Task: estimate the r²SCAN+rVV10 and r²SCAN result for SnCdNa$_{2}$S$_{4}$ (space group I$\bar{4}$, tetragonal).
Answer: wavenumber ν̃ of the most intense IR line 274 cm⁻¹, absolute infrared intensity of the most intense band 736 km/mol, total integrated IR intensity 2035 km/mol and ω$_{LO}$,max 382 cm⁻¹

Task: estimate the r2SCAN meta-GGA result for LaSe$_{2}$F (space group P$\bar{1}$, triclinic).
Answer: wavenumber ν̃ of the most intense IR line 317 cm⁻¹, absolute infrared intensity of the most intense band 292 km/mol, total integrated IR intensity 1016 km/mol and ω$_{LO}$,max 357 cm⁻¹

Q: What does r²SCAN+rVV10 and r²SCAN give for TiPb$_{9}$O$_{11}$ (space group P4, tetragonal)?
A: The wavenumber ν̃ of the most intense IR line is 255 cm⁻¹, the absolute infrared intensity of the most intense band is 5461 km/mol, the total integrated IR intensity is 21076 km/mol and the ω$_{LO}$,max is 755 cm⁻¹.

Q: What does r²SCAN+rVV10 and PBEsol+U give for CrSbS$_{3}$ (space group Pnma, orthorhombic)?
A: The wavenumber ν̃ of the most intense IR line is 219 cm⁻¹, the absolute infrared intensity of the most intense band is 355 km/mol, the total integrated IR intensity is 2213 km/mol and the ω$_{LO}$,max is 365 cm⁻¹.

Q: What does r²SCAN+rVV10 and r²SCAN give for HoNaSe$_{2}$ (space group R$\bar{3}$m, rhombohedral)?
A: The wavenumber ν̃ of the most intense IR line is 148 cm⁻¹, the absolute infrared intensity of the most intense band is 507 km/mol, the total integrated IR intensity is 877 km/mol and the ω$_{LO}$,max is 227 cm⁻¹.

Task: estimate the r²SCAN and PBEsol+U result for CrIn$_{3}$S$_{6}$ (space group R3, rhombohedral).
Answer: wavenumber ν̃ of the most intense IR line 287 cm⁻¹, absolute infrared intensity of the most intense band 1866 km/mol, total integrated IR intensity 4812 km/mol and ω$_{LO}$,max 347 cm⁻¹

Task: estimate the r2SCAN meta-GGA result for Ga$_{2}$InN$_{3}$ (space group Cc, monoclinic).
Answer: wavenumber ν̃ of the most intense IR line 503 cm⁻¹, absolute infrared intensity of the most intense band 1778 km/mol, total integrated IR intensity 5679 km/mol and ω$_{LO}$,max 699 cm⁻¹

Task: estimate the r2SCAN meta-GGA result for TiZnCu$_{2}$S$_{4}$ (space group I$\bar{4}$2m, tetragonal).
Answer: wavenumber ν̃ of the most intense IR line 400 cm⁻¹, absolute infrared intensity of the most intense band 1387 km/mol, total integrated IR intensity 2921 km/mol and ω$_{LO}$,max 440 cm⁻¹

Q: What does r2SCAN meta-GGA give for Y2MoO6 (space group I41/acd)?
A: The wavenumber ν̃ of the most intense IR line is 751 cm⁻¹, the absolute infrared intensity of the most intense band is 2068 km/mol, the total integrated IR intensity is 7904 km/mol and the ω$_{LO}$,max is 916 cm⁻¹.

Q: What does r2SCAN meta-GGA give for Hf$_{2}$BaO$_{5}$ (space group C2/m, monoclinic)?
A: The wavenumber ν̃ of the most intense IR line is 231 cm⁻¹, the absolute infrared intensity of the most intense band is 1000 km/mol, the total integrated IR intensity is 8069 km/mol and the ω$_{LO}$,max is 818 cm⁻¹.

Task: estimate the r2SCAN meta-GGA result for InNbTe$_{2}$O$_{8}$ (space group Pca2$_{1}$, orthorhombic).
Answer: wavenumber ν̃ of the most intense IR line 589 cm⁻¹, absolute infrared intensity of the most intense band 2071 km/mol, total integrated IR intensity 14815 km/mol and ω$_{LO}$,max 922 cm⁻¹

Task: estimate the r²SCAN+rVV10 and r²SCAN result for Sr$_{5}$BaTe$_{6}$ (space group C2/m, monoclinic).
Answer: wavenumber ν̃ of the most intense IR line 117 cm⁻¹, absolute infrared intensity of the most intense band 518 km/mol, total integrated IR intensity 1853 km/mol and ω$_{LO}$,max 164 cm⁻¹

Q: What does r²SCAN+rVV10 and r²SCAN give for AlInCu$_{2}$Te$_{4}$ (space group I$\bar{4}$, tetragonal)?
A: The wavenumber ν̃ of the most intense IR line is 304 cm⁻¹, the absolute infrared intensity of the most intense band is 500 km/mol, the total integrated IR intensity is 1148 km/mol and the ω$_{LO}$,max is 313 cm⁻¹.

Task: estimate the r²SCAN+U and HSE06 result for CuNiO2 (space group C2/m).
Answer: wavenumber ν̃ of the most intense IR line 469 cm⁻¹, absolute infrared intensity of the most intense band 776 km/mol, total integrated IR intensity 2001 km/mol and ω$_{LO}$,max 624 cm⁻¹

Task: estimate the r²SCAN and HSE06 result for KGdMo2O8 (space group P-1).
Answer: wavenumber ν̃ of the most intense IR line 791 cm⁻¹, absolute infrared intensity of the most intense band 1391 km/mol, total integrated IR intensity 8246 km/mol and ω$_{LO}$,max 980 cm⁻¹

Q: What does r²SCAN+U and HSE06 give for TiMnSb$_{2}$O$_{8}$ (space group Cmmm, orthorhombic)?
A: The wavenumber ν̃ of the most intense IR line is 375 cm⁻¹, the absolute infrared intensity of the most intense band is 3067 km/mol, the total integrated IR intensity is 13392 km/mol and the ω$_{LO}$,max is 831 cm⁻¹.

Q: What does r2SCAN meta-GGA give for LuBiO3 (space group C2/c)?
A: The wavenumber ν̃ of the most intense IR line is 231 cm⁻¹, the absolute infrared intensity of the most intense band is 661 km/mol, the total integrated IR intensity is 4059 km/mol and the ω$_{LO}$,max is 605 cm⁻¹.

Task: estimate the r2SCAN meta-GGA result for RhScCa$_{3}$O$_{6}$ (space group R$\bar{3}$c, rhombohedral).
Answer: wavenumber ν̃ of the most intense IR line 400 cm⁻¹, absolute infrared intensity of the most intense band 1637 km/mol, total integrated IR intensity 7930 km/mol and ω$_{LO}$,max 681 cm⁻¹

Task: estimate the r2SCAN meta-GGA result for Mg3CdS4 (space group P-43m).
Answer: wavenumber ν̃ of the most intense IR line 332 cm⁻¹, absolute infrared intensity of the most intense band 1330 km/mol, total integrated IR intensity 2825 km/mol and ω$_{LO}$,max 412 cm⁻¹

Q: What does r²SCAN+U and HSE06 give for PrCrTeO₆ (space group P3̄1c, trigonal)?
A: The wavenumber ν̃ of the most intense IR line is 464 cm⁻¹, the absolute infrared intensity of the most intense band is 2445 km/mol, the total integrated IR intensity is 6778 km/mol and the ω$_{LO}$,max is 741 cm⁻¹.

Task: estimate the r2SCAN meta-GGA result for Lu2S3 (space group R-3c).
Answer: wavenumber ν̃ of the most intense IR line 236 cm⁻¹, absolute infrared intensity of the most intense band 980 km/mol, total integrated IR intensity 2519 km/mol and ω$_{LO}$,max 338 cm⁻¹

Q: What does r2SCAN meta-GGA give for Al$_{2}$BaSb$_{2}$O$_{7}$ (space group R32, rhombohedral)?
A: The wavenumber ν̃ of the most intense IR line is 724 cm⁻¹, the absolute infrared intensity of the most intense band is 2625 km/mol, the total integrated IR intensity is 7226 km/mol and the ω$_{LO}$,max is 1019 cm⁻¹.

Q: What does r2SCAN meta-GGA give for Mg$_{2}$B$_{2}$O$_{5}$ (space group P2$_{1}$/c, monoclinic)?
A: The wavenumber ν̃ of the most intense IR line is 1419 cm⁻¹, the absolute infrared intensity of the most intense band is 1680 km/mol, the total integrated IR intensity is 6806 km/mol and the ω$_{LO}$,max is 1571 cm⁻¹.

Q: What does r2SCAN meta-GGA give for NaAuF4 (space group I4/mcm)?
A: The wavenumber ν̃ of the most intense IR line is 569 cm⁻¹, the absolute infrared intensity of the most intense band is 330 km/mol, the total integrated IR intensity is 890 km/mol and the ω$_{LO}$,max is 626 cm⁻¹.

Q: What does r2SCAN meta-GGA give for CaSrSi (space group Pnma, orthorhombic)?
A: The wavenumber ν̃ of the most intense IR line is 221 cm⁻¹, the absolute infrared intensity of the most intense band is 481 km/mol, the total integrated IR intensity is 2012 km/mol and the ω$_{LO}$,max is 277 cm⁻¹.

Task: estimate the r2SCAN meta-GGA result for BaMo$_{2}$O$_{12}$P$_{2}$ (space group P2$_{1}$/c, monoclinic).
Answer: wavenumber ν̃ of the most intense IR line 951 cm⁻¹, absolute infrared intensity of the most intense band 2540 km/mol, total integrated IR intensity 16518 km/mol and ω$_{LO}$,max 1137 cm⁻¹

Task: estimate the r²SCAN+rVV10 and r²SCAN result for BaSeS (space group Cmcm, orthorhombic).
Answer: wavenumber ν̃ of the most intense IR line 130 cm⁻¹, absolute infrared intensity of the most intense band 175 km/mol, total integrated IR intensity 600 km/mol and ω$_{LO}$,max 387 cm⁻¹

Task: estimate the r2SCAN meta-GGA result for Cd$_{2}$P$_{3}$I (space group C2/c, monoclinic).
Answer: wavenumber ν̃ of the most intense IR line 257 cm⁻¹, absolute infrared intensity of the most intense band 116 km/mol, total integrated IR intensity 741 km/mol and ω$_{LO}$,max 438 cm⁻¹

Q: What does r2SCAN meta-GGA give for LaInO3 (space group P63/mmc)?
A: The wavenumber ν̃ of the most intense IR line is 284 cm⁻¹, the absolute infrared intensity of the most intense band is 2321 km/mol, the total integrated IR intensity is 3758 km/mol and the ω$_{LO}$,max is 631 cm⁻¹.

Task: estimate the r2SCAN meta-GGA result for Sr$_{4}$O$_{4}$Se$_{3}$ (space group Pm, monoclinic).
Answer: wavenumber ν̃ of the most intense IR line 661 cm⁻¹, absolute infrared intensity of the most intense band 899 km/mol, total integrated IR intensity 5472 km/mol and ω$_{LO}$,max 732 cm⁻¹

Task: estimate the r²SCAN and HSE06 result for CuAs2O4 (space group P42/mbc).
Answer: wavenumber ν̃ of the most intense IR line 487 cm⁻¹, absolute infrared intensity of the most intense band 2365 km/mol, total integrated IR intensity 4426 km/mol and ω$_{LO}$,max 777 cm⁻¹

Q: What does r²SCAN+rVV10 and r²SCAN give for Ge$_{4}$Te$_{3}$Se (space group R3m, rhombohedral)?
A: The wavenumber ν̃ of the most intense IR line is 88 cm⁻¹, the absolute infrared intensity of the most intense band is 3228 km/mol, the total integrated IR intensity is 6267 km/mol and the ω$_{LO}$,max is 184 cm⁻¹.